Computed values

Crystal; Space group; Case; Theory; Remark; Result
monoclinic HfO₂; P2₁/c; Hᵢ–La_Hf, charge -1, spin 1/2, about C1 symmetry, nucleus: Hf with 7 O at 2.03 to 2.26 Å and 1 H at 2.37 Å, with the most spin; DD-PBE0 on HSE06 geometries; "hardly checked against measurements for such a metal; this charge is never the stable one; the orbital term is left out, and may be large; the isotropic part lacks core polarization"; "isotropic hyperfine coupling constant of ¹⁷⁷Hf -17.3 MHz; ¹⁷⁷Hf anisotropic hyperfine parameter b (A∥ = a + 2b) 7.53 MHz"
silicon vacancy (V_Si) in the vicinity of the Si(001)-Si₃N₄ interface; -; 3.8 Å on the Si side of interface 2, site bonded to 4 Si atoms; HISS; "one site in one model; includes a wider rearrangement of the stack; not converged with the cell's size; the same calculation in HSE06 missed its lab check"; effective correlation energy U_eff at charge state 0 0.78 eV
aqueous-phase conversion of H₃PO₄ and SiF₃(OGe(OH)₃) to SiF₃(OP(O)(OH)₂) and Ge(OH)₄; -; in pure water, 1 M undissociated molecules, continuum solvation only; LC-ωPBE-D3(BJ)/SMD//B3LYP-D4; checked against only a few measurements; ΔG at 25 °C 20.9 kJ mol⁻¹
the gas-phase dissociation SiF2(OSiMe3)⁻ → SiF(OSiMe3) + F⁻; -; -; ωB97M-V//ωB97X-D3(BJ); not checked against measurements; dissociation energy at 0 K 3.26 eV
gaseous B(allyl)Cl2; -; -; PBE0-D3(BJ); -; "dipole moment of the molecule, μ 1.14 D; energy of the highest-lying occupied molecular orbital -7.57 eV; computed E_gap (HOMO-LUMO) 6.22 eV; ZPVE 201.8 kJ mol⁻¹; standard-state entropy at 298 K 364 J/(mol K); harmonic wavenumber of the most intense infrared absorption 926 cm^-1"
Rh + Re system (two neutral atoms in free space); -; lowest-energy spin-unrestricted solution found; scalar-relativistic CCSD(T); unlike r2SCAN's; net unpaired electron count at an internuclear distance of 1.8 Å 2
aqueous oxidation of the Ge-H bond of GeH(GeH3)2-H (a cluster model of germanium) by H2O2 with HF; -; 3 extra explicit H2O, preassociated etchant at 1 mol/L, concerted oxidation; ωB97M-V/SMD//B3LYP-D4; "this method missed its lab check; B3LYP-D4 and ωB97M-V disagree, so the saddle may be misplaced; probably too high, as this functional overestimates saddles with a long O-O bond; ωB97M-V's barriers for Ge and SiGe are far above those from measured etch rates"; "gas-phase electronic component of the free-energy barrier at 25 °C 112.8 kJ mol⁻¹; continuum solvation component of the Gibbs free energy barrier at 25 °C -9.9 kJ mol⁻¹; zero-point correction to the Gibbs free energy barrier at 25 °C -8.5 kJ mol⁻¹; thermal correction to ΔH‡ at 25 °C (ZPE not included) 1.7 kJ mol⁻¹; activation entropy term −TΔS‡ at 25 °C 49.8 kJ mol⁻¹"
a-In-Zn-O (cation ratio In:Zn = 5:1); -; "O atom (bonded to 4 In; 2.77 Å from the defect) at interstitial H (charge +1; as a hydroxyl; nearest metals In at 2.5 Å, In at 2.7 Å, In at 2.8 Å, In at 2.8 Å and In at 2.9 Å)"; DFT-r2SCAN; "not checked against measurements; a learned potential made the glass; without the cell's charged background, about 0.2 eV higher per unit of positive charge; with the core hole its sign may differ"; "initial-state contribution to the O 1s binding energy shift from the average over O atoms in the defect-free film -0.11 eV; O 1s binding energy shift without final-state effects, relative to the same atom in the absence of the defect -0.15 eV"
the reaction Ti(C6H6)2(g) + 1/2 [AlCl3]2(g) + 3/2 H2(g) → TiAl(s) + 2 C6H6(g) + 3 HCl(g); -; -; CCSD(T) with measured sublimation enthalpies and rev-vdW-DF2's formation energy of the solid; -; ΔH(298 K) of reaction 3.18 eV
HfSi; Pnma; Hfᵢ; DFT-r2SCAN; "this method missed its lab check on diffusion in compounds; its lowest form is Hf on Si's site plus Si interstitial; a lower path may exist"; "energy barrier for migration in the a direction, Em 1.84 eV; Ea for diffusion ∥ a, including the formation energy, stoichiometric material at 300 °C 9.88 eV; a-direction migration barrier Em (reference: lowest metastable intermediate on the path) 0.44 eV; migration energy Em (∥ b) 1.76 eV; E_f + Em for diffusion along [010], stoichiometric crystal at 300 °C 9.79 eV; b-direction migration barrier Em (reference: lowest metastable intermediate on the path) 0.36 eV"
*SiClI₂ → *SiI₂ + *Cl on the Ni/Si-terminated NiSi(111) facet; -; -; RPBE//rev-vdW-DF2; "not checked against measurements; the surface itself rearranges; a bond is so stretched that an adsorbate may be little more than its pieces"; ΔE_rxn (species adsorbed separately) -0.72 eV
gas-phase reaction InMe2(NMe2) → InMe2 + NMe2; -; -; a collision-limit estimate on r²SCAN-D4//PBE0-D3(BJ); not checked against measurements; "log10 of the upper-bound first-order rate constant (s⁻¹) in the high-pressure limit at 200 °C -6.5; log10 of the upper-bound first-order rate constant (s⁻¹) in the high-pressure limit at 300 °C -1.9; log10 of the upper-bound first-order rate constant (s⁻¹) in the high-pressure limit at 400 °C 1.3"
t-HfO₂:Y (P42/nmc) with 6.25% Y on the cation sublattice and 1.56% charge-compensating V_O on the O sublattice; -; no applied stress, one SQS realization with cell contents Hf₃₀Y₂O₆₃; DFT (LDA); "the same calculation in r2SCAN+rVV10 missed its lab check; linear only in small fields; functionals disagree widely"; "average clamped static dielectric constant 42.0; smallest principal value of εr^S (static) 21.6; second-largest principal static permittivity at constant strain 48.6; ε_max^S (static, largest principal value) 55.7"
H interstitial in amorphous In-Ga-O (In:Ga = 2:1); -; mean value over samples; HSE06 + transition-state theory with r²SCAN prefactors; "a learned potential made the glass; the activation energy is too high, to judge by measurements"; activation energy of diffusion for the defect in the +1 charge state, 100–400 °C 1.30 eV
short-circuited W(110)/Hf₀.₅Zr₀.₅O₂(001)/W(110) capacitor with a polar Pca2_1 film; -; 8 cation planes thick, ordered alloy, bcc W strained to fit the film, abrupt single-domain model, polarization counted from cubic fluorite, with Y in place of all the outermost cations and 1/2 O removed for each outermost cation at its top interface, polarized toward the top interface, at the interface that the polarization points away from; r²SCAN+rVV10; not checked against measurements; "areal density of O(film)–W(electrode) contacts 18.9 per nm²; min. contact length (film O to electrode W) 2.08 angstrom; average O–W contact length (O in the film, W in the electrode) 2.18 angstrom; areal density of Zr(film)–W(electrode) contacts 13.9 per nm²; min. contact length (film Zr to electrode W) 2.91 angstrom; average Zr–W contact length (Zr in the film, W in the electrode) 3.39 angstrom"
N at the Ir(111)/N-terminated TiN(111) coincidence interface; -; one impurity atom per 1.02 nm², near-coincidence match of 16:13 surface cells, in-plane rotation 13.9°, misfit accommodated by straining TiN 0.8% and 0.8%; RPBE; "the same calculation in r2SCAN missed its lab check; an idealized interface, with no sites tried inside the TiN"; ΔW_sep per solute atom (Rice-Wang), solute on the TiN fracture surface, negative for embrittlement -1.17 eV
amorphous InGaZnO4 (cooled at 270 K/ps); -; "O atom (bonded to 2 Ga; 2.90 Å from the defect) at an O vacancy holding one H (charge +1; as H on metal; the missing O was bonded to 2 In and 1 Zn; nearest metals Zn at 1.9 Å, In at 2.1 Å, In at 2.3 Å, Ga at 3.2 Å and Ga at 3.3 Å)"; HSE06 on r²SCAN geometries; "such values missed their lab check; a learned potential made the glass"; nuclear quadrupole coupling constant C_Q of ¹⁷O 4.89 MHz
zincblende InP; F4̄3m; v_P–v_In, charge -1, spin 1/2, about C3v symmetry, nucleus: P with 4 In at 2.56 Å, 6.33 Å from the atom with the most spin, mean of 3 alike; DD-PBE0 on HSE06 geometries; this charge is never the stable one; spin-up minus spin-down electron count in the atom's Voronoi cell 0.008 electrons
isolated slab with 4 metal-atom layers built from bulk ferroelectric Pca21 ZrO₂ in the (100) orientation; -; polar c axis, optimized in-plane lattice constants, as-cut surface areas used, unpassivated; HSE06 on r²SCAN+rVV10 geometries; "not checked against measurements; the k-mesh can miss a band edge"; "ionization potential (IP) at the face with the higher vacuum level 8.15 eV; depth of the valence band maximum below the lower of the two surface vacuum levels 7.73 eV; EA (higher-vacuum-level surface) 3.70 eV; lower-vacuum-level-side electron affinity 3.28 eV; computed E_gap (counting any surface states) 4.5 eV"
an adatom of Ti on the S face on free-standing monolayer MoSSe (Janus 2H); -; -; dielectric-dependent range-separated hybrid r²SCAN; such values missed their lab check; "ε(2+/+) − Ev 0.74 eV; Ec − ε(2+/+) 1.85 eV; Fermi-level position of the +2/+1 charge-state transition, with the vacuum level as zero -5.59 eV; ε(+/0) − Ev 1.25 eV; Ec − ε(+/0) 1.35 eV; Fermi-level position of the +1/0 charge-state transition, with the vacuum level as zero -5.09 eV"
the reaction tmm* + O* → CH2C(CH)CH2* + OH* on Ru(10-15); -; tmm: trimethylenemethane; RPBE//rev-vdW-DF2; -; ΔE‡ from the separately adsorbed reactants 1.96 eV
reaction Ti(N(CH3)2)2* → Ti(N(CH3)2)* + N(CH3)2* on Si/Ti-terminated C54-TiSi2(131) (axes a < b < c); -; -; harmonic transition-state theory on r²SCAN+rVV10//rev-vdW-DF2; the same calculation in rev-vdW-DF2 missed its lab check on barriers; "log₁₀ of the forward rate constant kf (s⁻¹) at 200 °C -7.6; log₁₀ of the forward rate constant kf (s⁻¹) at 300 °C -4.0; log₁₀ of the forward rate constant kf (s⁻¹) at 400 °C -1.5; log10(k_rev/s⁻¹) at 300 °C, per site at unit coverages 5.8"
pseudomorphic Al₀.₂₅Ga₀.₇₅N/GaN(0001); -; "N atom (bonded to 1 Al at 1.91 Å and 3 Ga at 1.95 Å; 5.1 Å from the defect's centre; 4.2 Å into the Al0.25Ga0.75N from the interface at the N face (000-1) of GaN) at an N vacancy (charge +1; 0.9 Å into the GaN from the interface at the N face (000-1) of GaN) in a stack"; HSE06 ΔSCF; "atoms' shifts narrowly missed their lab check; one small model of the interface; the alloy is an ordered stand-in"; defect-induced shift in the N 1s binding energy of the same atom 0.37 eV
gaseous W(NtBu)(NMe2)⁺; -; singlet, cation of: (tert-butylimido)(dimethylamido)tungsten; ωB97X-D3(BJ); a ground state's spin is unsure; "shortest central atom–ligand distance d(W–N) 1.683 angstrom; longest W–N distance from the central atom to a ligand 1.842 angstrom; angle N-W-N 104 deg"
reaction NH₂OH + SiF(OH)₂(OSiH₃) → SiF(OH)₂(ONH₂) + SiH₃(OH) in aqueous solution; -; in pure water, 1 M undissociated molecules, continuum solvation only; ωB97M-V/C-PCM//B3LYP-D4; checked against only a few measurements; ΔG at 25 °C 22.5 kJ mol⁻¹
gas-phase ion-pair formation e⁻ + SnMe3(dmae) → SnMe3⁻ + dmae⁺ (rearranged) + e⁻; -; dmae: 2-dimethylaminoethoxo; PBE0-D3(BJ)//ωB97X-D3(BJ); not checked against measurements; thermodynamic energy threshold E_thr at 0 K 6.91 eV
H/Si₀.₅Ge₀.₅(100)-(2×1) at a coverage of one H on each dimer atom; -; etch step (*Ge)(*GeH)(*Si)SiH + HF(g) → (*Ge)(*GeH)SiHF + *SiH (HF breaking the Si-Si back bond), silicon atom with starting bonds of 1.49 Å to hydrogen, 2.36 Å to silicon and 2.40 and 2.45 Å to germanium, losing the 2.36 Å bond, 1.22 nm² simulation cell; r²SCAN+rVV10; "its k-points omit Γ, so the gap may be too wide; one random arrangement of the alloy"; "HOMO level of the slab before the etch step (E_vac = 0) -5.06 eV; lowest unoccupied level of the slab relative to the vacuum level before reaction -3.38 eV"
Ca₅Ge₃; I4/mcm; r2SCAN-optimized geometry; r²SCAN + Boltzmann transport with a constant mean free path; "this method missed its lab check; the structure isn't fully relaxed; its Fermi surface is small, so slight doping could change this greatly; a component's sign depends on the scattering that is assumed; the bands' parts of the mean Hall coefficient nearly cancel, so unequal scattering could change even its sign"; "low-field Hall coefficient R0 for H ∥ a at T = 295 K 31.2 ×10⁻¹⁰ m³/C; weak-field ordinary Hall constant at 295 K for a c-axis field (positive if hole-like) -93.9 ×10⁻¹⁰ m³/C; low-field ordinary Hall constant at 295 K, averaged over field directions (positive if hole-like) -10.5 ×10⁻¹⁰ m³/C"
the reaction Pt(acac)* + H* → Pt* + Hacac* on Pt(111); -; Hacac: acetylacetone (enol), acac: acetylacetonate; RPBE//rev-vdW-DF2; "the saddle is only one stage's, and another may be higher; DFT didn't follow the whole path"; ΔE‡ from the separately adsorbed reactants 1.48 eV
substitutional fluorine impurity (F_O) in amorphous In₂O₃; -; O site, host d(O–In) = 2.13, 2.14, 2.31, 2.34 Å, EF = E_CBM, μ = ½E(F₂) and ½E(O₂); HSE06 (relaxed in HSE06); "a learned potential made the glass; not checked against measurements; one site in one model; the glass itself moved as HSE06 relaxed it"; E_f (q = +1) -1.07 eV
amorphous Ga-Zn oxide (Ga:Zn = 1:5); -; "O atom (neighbours Ga at 1.86 Å (which has 3 O), Zn at 2.02 Å (4 O), Zn at 2.07 Å (4 O), Zn at 2.10 Å (4 O); 2.69 Å from the defect) at an O vacancy (charge +1; the missing O was bonded to 2 Ga and 1 Zn; nearest metals Ga at 1.8 Å, Ga at 2.0 Å, Zn at 2.6 Å, Zn at 3.0 Å and Zn at 3.4 Å)"; DFT-r2SCAN; "a learned potential made the glass; this form is never the stable one in HSE06"; "local s spin magnetization inside the PAW sphere 0.004 electrons; l = 1 projected spin population in the atom's PAW augmentation sphere 0.048 electrons"
polar orthorhombic (Pca21) ZrO₂ with Bi on 6.25% of the cation sites and compensating vacancies on 1.56% of the O sites; -; zero stress, one Zr₃₀Bi₂O₆₃ SQS supercell, best unconstrained minimum-energy path found for switching 32 f.u.; HSE06 on r²SCAN+rVV10 geometries; not checked against measurements; switching barrier Eb 32.4 meV per formula unit